First-principles data

compound	symmetry	case	method	remark	result
Sc adatom on free-standing O-doped 1H-MoSe2 monolayer (one upper-face Se replaced by O)	-	transition state for permeation through the layer	r2SCAN+rVV10	-	height above the sheet's mid-plane -1.47 Å; Bader charge of Sc 1.63 e; Hirshfeld moment of Sc 0.07 μB; net spin moment 1 μB; shortest Sc-O distance 2.06 Å; shortest Sc-Se distance 2.39 Å
gaseous Hf(OMe)4(NMe3)	-	name: tetramethoxo(trimethylamine)hafnium	binary-encounter-Bethe (BEB) theory on Hartree-Fock orbitals with an ωB97M-V threshold	not checked against measurements	electron-impact ionization rate coefficient (Maxwellian electrons, kT = 2 eV) 6.5e-16 m³/s; electron-impact ionization rate coefficient (Maxwellian electrons, kT = 3 eV) 5.3e-15 m³/s; electron-impact ionization rate coefficient (Maxwellian electrons, kT = 5 eV) 3.6e-14 m³/s; electron-impact ionization rate coefficient (Maxwellian electrons, kT = 10 eV) 2e-13 m³/s
bilayer ZnI2 of CdI2 type with parallel layers in AbC/BcA stacking	-	bottom-up stacking notation, uppercase anions	rev-vdW-DF2 with spin-orbit coupling	not checked against measurements	valence band maximum relative to the vacuum above (at Γ) -5.870 eV; share of the valence band maximum on layer 1 from the bottom 50 %; share of the valence band maximum on layer 2 from the bottom 50 %; conduction band minimum relative to the vacuum above (at M) -4.449 eV; share of the conduction band minimum on layer 1 from the bottom 50 %; share of the conduction band minimum on layer 2 from the bottom 50 %
monolayer of MoS2, then modified (S replaced by Cl: 1.4 per nm²)	-	recoil ejection of MoCl from the surface, kick along the outward normal to the group MoCl as a whole with ligands that it shared with its neighbours, which has 5 Mo-S and 2 Cl-Mo bonds to the surface and whose Mo lies 1.77 Å below the highest atom, 1.40 nm² cell at 0 K, one trajectory after a recoil of 15.32 eV	r2SCAN molecular dynamics	-	force pulling the MoCl back (at 119.5 fs) 1.75 eV/Å; force pulling the MoCl back (at 145.48 fs) 1.59 eV/Å; force pulling the MoCl back (at 170.59 fs) 1.20 eV/Å; force pulling the MoCl back (at 203.83 fs) 0.80 eV/Å; force pulling the MoCl back (at 242.3 fs) 0.62 eV/Å; force pulling the MoCl back (at 289.01 fs) 0.28 eV/Å
zinc-blende gallium phosphide	-	Mg substitutional on Ga next to a P vacancy defect (MgGa–VP), charge -3, spin 1/2, about Cs symmetry, nucleus: Ga with 4 P at 2.35 to 2.38 Å, 4.17 Å from the atom with the most spin, mean of 2 alike	PBEsol on HSE06 geometries	the isotropic part lacks core polarization	isotropic ⁶⁹Ga hyperfine coupling a 129 MHz; axial ⁶⁹Ga hyperfine coupling b (A∥ = a + 2b) 5.83 MHz
IrSi (iridium monosilicide)	Pnma, #62	Sn substitutional on Ir (SnIr)	PBEsol on r2SCAN geometries	not checked against measurements	solution energy (against bulk Sn and bulk Ir) 2.32 eV
initially bare In0.5Ga0.5As(110), after adsorbing 1.4 Cl per nm²	-	1.46 nm² cell	r2SCAN+rVV10	a rebuilt layer, which a real surface needn't reach; the alloy is an ordered stand-in	number of broken back bonds in the cell 1
ZrSi2 (zirconium disilicide)	Cmcm, #63	C interstitial next to a Zr vacancy defect (C_i–Vac_Zr)	r2SCAN + defect scattering theory	not checked against measurements	residual resistivity in the dilute limit (averaged over directions) 81.1 μΩ cm per at.%; residual resistivity in the dilute limit (along a) 54.3 μΩ cm per at.%; residual resistivity in the dilute limit (along b) 130 μΩ cm per at.%; residual resistivity in the dilute limit (along c) 58.8 μΩ cm per at.%
InGaZnO4 (IGZO)	P2/m, #10	Hf substitutional on In next to a Ga vacancy defect (HfIn–VGa), ordered cation arrangement, at the In site with 6 O nearest neighbours, mean distance 2.19 Å, net magnetization 1 μB in charge state +1 and 2 μB in charge state 0, metastable structure in charge state +1	hybrid DFT (HSE06)	may be a broken-symmetry spin state; one charge is never the lowest (negative U); the carrier's state changes on the way, so the curve is extrapolated; from an extrapolated curve; such barriers missed their lab check, and real ones can be far lower	classical capture barrier from the configuration-coordinate curves (electron capture at charge +1) 0.59 eV; Marcus capture barrier (electron capture at charge +1) 0.75 eV
OCH3-terminated α-cristobalite SiO2(101) at 4.9 OCH3 nm⁻²	-	etch step (*O)3Si(OCH3) + HF(g) + HF(g) → (*O)2SiF(OCH3) + *OH + HF(g) (HF breaking the Si-O back bond, with a second HF as the proton's relay), simulation cell of 1.63 nm²	transition-state theory on RPBE//r2SCAN+rVV10	r2SCAN+rVV10 missed its lab check on barriers; the products lie above the transition state	log10 of the rate constant of crossing the barrier in s⁻¹ (from the adsorbed state, 25 °C) -12.2; log10 of the rate constant of crossing the barrier in s⁻¹ (from the adsorbed state, 250 °C) -2.4; log10 of the rate constant of crossing the barrier in s⁻¹ (from the adsorbed state, 600 °C) 2.8
a-InGaO (In:Ga = 1:5)	-	In atom (bonded to 6 O; to 5 O without the defect; 3.22 Å from the defect) at interstitial H (charge -1; as H on metal; nearest metals Ga at 1.5 Å, Ga at 2.7 Å, Ga at 2.9 Å, In at 3.2 Å and Ga at 3.3 Å)	DFT (r2SCAN)	such values missed their lab check, which had only other elements; a learned potential made the glass; usually not the lowest form at this charge; includes a lasting rearrangement of the glass	quadrupole coupling C_Q of ¹¹⁵In -299 MHz; field-gradient asymmetry η 0.71
a Ga vacancy with added 3 H near the interface of Al2SiO5 on GaN(0001)	-	3.5 Å into the GaN from interface 1, the Ga face, (0001), of GaN against Al2SiO5	DFT (r2SCAN)	one site in one model; shallow levels aren't counted; includes a wider rearrangement of the stack; its depth differs with its charge	stable charge with the Fermi level at the VBM of GaN 6 e; stable charge with the Fermi level at the CBM of GaN 0.00 e
diamond cubic silicon	-	Al on a lattice site next to a C interstitial (Al_Si–C_i), spin-polarized, total moment 1 μB at charge state 0 and 0 μB at charge state -1, not the lowest-energy structure but a metastable one at charge state -1	DD-r2SCAN + one-dimensional multiphonon theory with HSE06 coupling	such values missed their lab check badly, and real capture can be far faster	direct multiphonon capture cross-section at 300 K (electron capture at charge 0) 2.7e-15 cm²
otherwise H-passivated Ge(001)-2×1 surface	-	reaction SiH2Cl2(g) → SiH2Cl* + Cl* (dissociative adsorption; SiH2Cl goes to the P atom and Cl to the Ge atom) at the two atoms of one dimer (bare Ge and bare P), A = 2.56 nm² per surface cell	r2SCAN+rVV10	this method missed its lab check on barriers	activation barrier (from the adsorbed state) 0.42 eV; transition-state energy (relative to the separated reactants) 0.03 eV; reverse barrier 0.36 eV; overall barrier (largest rise from any state to a later one) 0.42 eV
HfN (hafnium nitride)	Fm-3m, #225	isolated 0.68 nm thick (100) slab, conduction along [001] at 300 K, 3 atomic planes thick	PBEsol on rescaled r2SCAN geometries	not checked against measurements	ballistic conductance per width (Fermi level shifted by -0.2 eV) 6.36 G₀/nm; ballistic conductance per width (Fermi level shifted by -0.1 eV) 7.03 G₀/nm; ballistic conductance per width (Fermi level shifted by +0.1 eV) 8.42 G₀/nm; ballistic conductance per width (Fermi level shifted by +0.2 eV) 8.50 G₀/nm
gas-phase ion-pair formation e⁻ + BMe2(dmae) → BMe(dmae)⁺ + CH3⁻ + e⁻	-	dmae: 2-dimethylaminoethoxo	PBE0-D3(BJ)//ωB97X-D3(BJ)	not checked against measurements	thermochemical threshold energy at 0 K 7.80 eV
DB_Si (back-bonded to 1 Ge + 1 O + 1 Si) in the near-interface region of SiO2/Si0.5Ge0.5(001) with Si0.5Ge0.5 strained in plane to Si	-	0.7 Å into the Si0.5Ge0.5 from interface 2, total charge 0, reaction: Si-H + H′2 → Si-H′ + HH′	HISS	one path at one site in one model; the same calculation in HSE06 missed its lab check	energy of the transition state relative to the neutral passivated site alone and H2 in the gas 2.44 eV
gas-phase oxidative addition of SiH2Cl2 to Rh(Me-amd)(CO), giving Rh(Me-amd)(SiH2Cl)Cl(CO)	-	Me-amd: N,N'-dimethylacetamidinate	PBE0-D3(BJ)//ωB97X-D3(BJ)	the same calculation in ωB97M-V missed its lab check on transition metals' reaction enthalpies	reaction enthalpy at 298 K -142.5 kJ/mol
alpha-alumina	R-3c, #167	Vac_O-mediated S_O diffusion, path: the lowest for long-range travel within one plane, charge 0	DD-r2SCAN	a rival form or path lies close; not checked against measurements	migration volume (positive if pressure raises the barrier) 4.6 Å³; slope of the migration barrier with tensile biaxial strain in the (001) plane -147 meV/%; slope of the migration barrier with tensile strain under uniaxial stress along [100] (minimum over orientations) -84 meV/%; slope of the migration barrier with tensile strain under uniaxial stress along [100] (maximum over orientations) -33 meV/%
amorphous mixed oxide of indium, gallium and zinc in the atomic proportions 1:1:2	-	O atom (bonded to 1 In, 1 Ga and 2 Zn; 3.30 Å from the defect) at an O vacancy holding one H (charge +1; as H on metal; the missing O was bonded to 1 Ga and 3 Zn; nearest metals Zn at 1.8 Å, Zn at 1.8 Å, Zn at 2.2 Å, Ga at 2.7 Å and Zn at 3.3 Å)	DFT (r2SCAN)	not checked against measurements; a learned potential made the glass; without the cell's charged background, about 0.2 eV higher per unit of positive charge; with the core hole its sign may differ	initial-state O 1s binding-energy shift (relative to its element's mean in the defect-free film) 0.74 eV; initial-state O 1s binding-energy shift (relative to the same atom without the defect) 0.26 eV
amorphous Si3N4 with 4.3 NH2 and 4.3 NH per nm²	-	etch step (*N)3SiF + HCl(g) → (*N)2SiClF + *NH (HCl breaking the Si-N back bond), at the Si that starts bonded to F at 1.60, N at 1.73, N at 1.76 and N at 1.78 Å, whose 1.73 Å bond breaks, 1.16 nm² cell	r2SCAN+rVV10	not checked against measurements; one patch of a glass that a learned potential made; one site of one small amorphous model; the surface is metastable, as it has a lower form	reaction energy (from the separated reactants to the product, at the best site found) -1.42 eV
the aqueous oxidation of the Ge-Si bond of Ge(OH)-Si at a corner of a ten-atom cage cut from silicon and capped with H, as on a (111) face, with Si elsewhere (a cluster model of SiGe) by peracetic acid	-	3 further explicit waters, etchant at 1 mol/L, multistep oxidation	ωB97M-V/SMD//B3LYP-D4	this method missed its lab check	Gibbs energy of the reactant complex relative to the separated reactants (25 °C) 12.6 kJ/mol; Gibbs energy of the first transition state relative to the separated reactants (Si-O forms, 25 °C) 77.3 kJ/mol; Gibbs energy of the intermediate relative to the separated reactants (with the bond whole, 25 °C) 53.3 kJ/mol; Gibbs energy of the second transition state relative to the separated reactants (Ge-O forms, Ge-Si breaks and O-O breaks, 25 °C) 73.3 kJ/mol; Gibbs energy of the product complex relative to the separated reactants (25 °C) -411.6 kJ/mol
YCl3 + (CH3)2NNH2 → Y(CH3N(CH3)NH)Cl2 + HCl (protonolysis, gas phase)	-	-	CCSD(T)//ωB97X-D3(BJ)	the same calculation in ωB97M-V missed its lab check on transition metals' reaction enthalpies	reaction enthalpy at 298 K 28.2 kJ/mol
amorphous In-Zn oxide (In:Zn = 1:2)	-	In atom (with a share of the trapped electrons; neighbours O at 2.07, 2.12, 2.21 and 2.25 Å; nearest metal Zn at 2.87 Å; 2.32 Å from the defect) at an O vacancy holding one H (charge -1; as H on metal; the missing O was bonded to 3 In and 1 Zn; nearest metals In at 2.2 Å, In at 2.2 Å, Zn at 2.3 Å, In at 2.3 Å and In at 3.1 Å)	DFT (r2SCAN)	a learned potential made the glass; it may ionize in a larger cell; metals trap two of the electrons, and in HSE06 such forms are almost never as stable as charge +1	gain of s electrons in the atom's sphere (relative to the same atom without the defect) 0.06
CoSi2 (cobalt disilicide)	Fm-3m, #225	decohesion at a (111) layer of rhenium atoms substituting for cobalt, C1 fluorite type, Re density 2.05 nm⁻² (1/4 planar primitive cells), cell kept neutral, split between atomic planes 1.53 Å apart, Si as the outermost layer on each side	DFT (r2SCAN)	-	rigid separation energy (rigidly separated, far apart) 3.318 J/m²
Ru2Si	Pnma, #62	isolated 0.2 nm thick (010) slab, 1-atomic-layer slab, [001] transport direction, 300 K	RPBE on rescaled r2SCAN geometries	not checked against measurements	ballistic conductance per width 1.42 G₀/nm; ballistic conductance per cross-sectional area 0.545 ×10¹⁵ S/m²; ratio to the bulk's ballistic conductance per area 1.02; ratio to the bulk's conductivity (at the same constant relaxation time) 0.813; share of the ballistic conductance in the majority spin channel 19 %
adsorbed cyclo-CH2CH2CH2CHCHCH on the (111) surface of platinum	-	-	rev-vdW-DF2	this method missed its lab check	formation energy (against CH4(g) and H2(g)) 3.81 eV
gas-phase reaction HN(CH3)2 + SiCl(OSiH3)3 → HCl + Si(OSiH3)3(N(CH3)2)	-	second reactant: a molecular model of a chloride; surface modeled: silica	ωB97X-D3(BJ)	-	reaction entropy at 298 K and 1 bar -26.1 J/(mol K)
Fe on Ga's site near the interface of amorphous Al2O3 on amorphous InGa3Zn2O8	-	0.4 Å into the amorphous InGa3Zn2O8 from interface 1, at a site bonded to 4 O	HISS	one site in one model; the glass itself may hold the carrier; includes a wider rearrangement of the stack; not converged with the cell's size; an unsure charge correction	transition level above valence band of amorphous InGa3Zn2O8 (+3/+2) 0.99 eV
reaction Ni(tmeda)Cl* → NiCl* + tmeda* on Ni/Si-terminated NiSi(010) (axes b < a < c)	-	tmeda: tetramethylethylenediamine	rev-vdW-DF2	this method puts whole depositions too far uphill	reaction energy (each species adsorbed separately) -0.15 eV
4H-silicon carbide	-	Ge substitutional on Si next to a C vacancy defect (GeSi–VC), hk pair with h on the Si sublattice and k on the C sublattice, net magnetic moment 0 μB when the charge is +2 and 1 μB when it is +1	r2SCAN + one-dimensional multiphonon theory with HSE06 coupling	such values missed their lab check badly, and real capture can be far faster	direct multiphonon capture cross-section at 300 K (hole capture at charge +1) 1.2e-19 cm²
N2H4* → 2 NH2* on N(CH3)2-precovered Mo(321) (3.6 N(CH3)2/nm²)	-	in-plane cell area 1.11 nm²	r2SCAN+rVV10//rev-vdW-DF2	not checked against measurements	reaction energy (each species adsorbed separately) -3.51 eV